Simulation summary

monoclinic K2PuSnTe4 [P2/m]
functional: r2SCAN+rVV10
shortest Pu–Te distance: 3.11 Å
shortest Sn–Te distance: 3.11 Å
shortest K–Te distance: 3.50 Å

Sc5Pt4Ge6 [Immm]
functional: DFT (r2SCAN)
⟨q_Bader⟩(Sc): 1.59 e
⟨q_Bader⟩(Pt): -1.20 e
⟨q_Bader⟩(Ge): -0.52 e

orthorhombic BaMgH3F [Cmcm]
functional: DFT (r2SCAN)
abs(C_Q) for Mg: 8.92 MHz
highest pure quadrupole resonance frequency of magnesium: 2.63 MHz
electric field gradient V_zz at F: 3.47 ×10²¹ V/m²
F quadrupolar asymmetry parameter η_Q: 0.44

NaLiPuS3 [P21/m]
functional: DFT (r2SCAN)
cell volume per atom: 22 Å^3/atom

monoclinic cobalt(III) bromide (CoBr3) [C2/m]
functional: r2SCAN+U+rVV10
volume magnetization μ_0M: 0.23 T
spin polarization at the Fermi level: 98 %

orthorhombic Cs2MnSnS4 [Fddd]
functional: hybrid DFT (HSE06)
calculated smallest valence-to-conduction band separation at the same k-point: 3.16 eV
calculated fundamental gap including spin–orbit effects: 3.16 eV

Lu3Pd5 [Cmcm]
functional: DFT (r2SCAN)
reflectance at a wavelength of 450 nm: 47 %
reflectance at a wavelength of 550 nm: 48 %
reflectance at a wavelength of 633 nm: 52 %
reflectance at a wavelength of 650 nm: 53 %

C16H13NO4S [P-1]
functional: r2SCAN+rVV10
calculated smallest valence-to-conduction band separation at the same k-point: 2.87 eV

tetragonal Ba2LaMg [P4mm]
functional: DFT (r2SCAN)
magnetic moment at the La site: 0.20 μ_B
magnetic moment at the Mg site: -0.08 μ_B

tetragonal Sr2Au3Zn4Ga [P-4m2]
functional: DFT (r2SCAN)
abs(C_Q) for Ga: 21.8 MHz
highest pure quadrupole resonance frequency of gallium: 10.9 MHz

tetragonal Hf5Si3 [I4/mcm]
functional: DFT (r2SCAN)
cell volume per atom: 18 Å^3/atom

tetragonal LaPuO2Br2 [P4mm]
functional: r2SCAN+rVV10
mean Bader atomic volume of lanthanum: 19.0 Å³
mean Bader atomic volume of plutonium: 19.2 Å³
mean Bader atomic volume of oxygen: 12.4 Å³
mean Bader atomic volume of bromine: 30.6 Å³

Y3Mn2Sn7 [Cmmm]
functional: DFT (r2SCAN)
tin 5p occupation number per atom: 2.8
Sn 5p-band center vs. E_F (occupied states): -3.06 eV

orthorhombic barium metasilicate (BaSiO3) [P212121]
functional: r2SCAN+SOC
spin-splitting energy ΔE (VB): 16 meV
valence-band linear Rashba/Dresselhaus spin-splitting coefficient: 0.31 eV Å
CB spin splitting: 0.00 meV

TbPdAs [Pnma]
functional: DFT (r2SCAN)
electric field gradient V_zz at As: 11.6 ×10²¹ V/m²
As quadrupolar asymmetry parameter η_Q: 0.36
abs(C_Q) for As: 87.0 MHz
highest pure quadrupole resonance frequency of arsenic: 44.4 MHz

monoclinic barium bromate (Ba(BrO3)2) [C2/c]
functional: r2SCAN shifted to the HSE06 gap
long-wavelength refractive index: 1.75
electronic dielectric constant: 3.05
refractive index n (λ = 589 nm): 1.78
birefringence in the long-wavelength limit: 0.123
birefringence (λ = 589 nm): 0.130
ν_d: 39

monoclinic KCuMgS2 [P2/c]
functional: DFT (r2SCAN)
electron DOS mass m_de: 0.92 m₀
effective DOS N_c (T = 300 K): 2.2e+19 cm⁻³
energy difference between the first and second conduction bands: 0.21 eV
effective hole mass: 1.7 m₀
hole DOS mass m_dh: 3.4 m₀
effective density of states for holes at T = 300 K: 1.6e+20 cm⁻³

tetragonal Mg2NiCu5 [P4/mmm]
functional: DFT (r2SCAN)
density of states at the Fermi energy: 0.37 per eV per atom

monoclinic NiRu3As4 [Pm]
functional: DFT (r2SCAN)
electric field gradient V_zz at Ni: 2.78 ×10²¹ V/m²
Ni quadrupolar asymmetry parameter η_Q: 0.12
abs(C_Q) for Ni: 10.9 MHz
highest pure quadrupole resonance frequency of nickel: 5.46 MHz

monoclinic CrV3O9 [C2/c]
functional: r2SCAN+U
largest local spin moment inside an integration sphere: 2.34 μ_B
average spin splitting in the highest 1 eV of occupied states: 0.036 eV
average spin splitting in the lowest 1 eV of unoccupied states: 0.031 eV
total energy of the lowest non-AM ordering minus that of the lowest AM ordering: 0.6 meV per magnetic atom

rhombohedral CeAg3F8 [R-3m]
functional: DFT (r2SCAN)
magnetic moment at the Ag site: 0.24 μ_B

orthorhombic ZrAu2Zn [Pmmn]
functional: DFT (r2SCAN)
ε_2 at 3 eV excluding the intraband (Drude) term: 13
ε_2 at 5 eV excluding the intraband (Drude) term: 10

NaLi2CrCl6 [C2/c]
functional: r2SCAN+U shifted to the HSE06 gap
refractive index for 589 nm light polarised at an angle of 16° to the a-axis: 1.76
index of refraction along b at a wavelength of 589 nm: 1.77
index of refraction at 589 nm for light polarized 24° from the c-axis: 1.78

monoclinic C2H12CuN8O8 [C2/c]
functional: r2SCAN+rVV10
copper 3d occupation number per atom: 9.3
band center ε_3d − E_VBM of occupied Cu states: -2.15 eV
carbon 2p occupation number per atom: 2.3
band center ε_2p − E_VBM of occupied C states: -5.41 eV
oxygen 2p occupation number per atom: 4.4
band center ε_2p − E_VBM of occupied O states: -4.23 eV